Simulation summary

hexagonal Pt3B (space group P6_322), substitutional S impurity at the B site (S_B), site fraction 1/6 / r²SCAN (remark: doubtful) / substitutional energy: 1.78 eV
B20 NiSi (space group P213), Cd substituting for Ni, 1 in 16 / PET-OMat-S (machine-learned potential) / substitutional energy: 3.94 eV
orthorhombic cadmium diphosphide, substitutional Br impurity at the P site (Br_P) (site 2 of 2), site fraction 1/16 / HSE / substitutional energy: 0.44 eV
cubic Sc2IrAl (space group Fm-3m), substitutional Y impurity at the Sc site (Y_Sc), site fraction 1/16 / PET-OMAD-S (machine-learned potential) / substitutional energy: 0.53 eV
orthorhombic TiTa4NbC6 (space group Pmm2), substitutional Sn impurity at the Nb site (Sn_Nb), site fraction 1/4 / GGA-PBEsol / substitutional energy: 5.53 eV
Ti2Ag (space group I4/mmm), Bi substituting for Ag, 1 in 9 / PET-OMat-S (machine-learned potential) / substitutional energy: 0.04 eV
Ca2RuZn3 (space group R-3m), Na substituting for Ca, 1 in 8 / PET-OMAD-S (machine-learned potential) / substitutional energy: 0.78 eV
Ta3Sn (space group Pm-3n), Ni substituting for Sn, 1 in 8 / GAM / substitutional energy: 1.45 eV
2H-molybdenum disulphide (space group P6_3/mmc), substitutional Zn impurity at the Mo site (Zn_Mo), site fraction 1/18 / r2SCAN+D3(BJ) / substitutional energy: 5.38 eV
tetragonal LaScGa2 (space group P4/mmm), substitutional Sr impurity at the La site (Sr_La), site fraction 1/8 / GGA-PBEsol / substitutional energy: 0.62 eV
rhombohedral Ge2ZrTiO6 (space group R3m), substitutional Al impurity at the Ge site (Al_Ge) (site 2 of 2), site fraction 1/6 / r²SCAN / substitutional energy: -1.09 eV
orthorhombic Al3As2Sb (space group Pmn2_1), substitutional Si impurity at the Al site (Si_Al) (next to 4 As), site fraction 1/12 / optB88-vdW (remark: doubtful: it includes the strain energy of another functional's geometry) / substitutional energy: 2.05 eV
Mg5AgZn2 (space group Fmmm), Cu substituting for Zn, 1 in 8 / AM05 (remark: doubtful: it includes the strain energy of another functional's geometry) / substitutional energy: -0.02 eV
cubic cesium potassium antimonide, substitutional Ra impurity at the Cs site (Ra_Cs), site fraction 1/8 / r²SCAN (remark: doubtful) / substitutional energy: 0.96 eV
tetragonal TaW2 (space group I4/mmm), substitutional vanadium impurity at the W site, site fraction 1/18 / PET-OMat-S (machine-learned potential) / substitutional energy: 0.17 eV
Zr5Si3 (space group Fmmm), Mo substituting for Zr (14-fold site), 1 in 20 / DFT-LDA (remark: doubtful: it includes the strain energy of another functional's geometry) / substitutional energy: 0.27 eV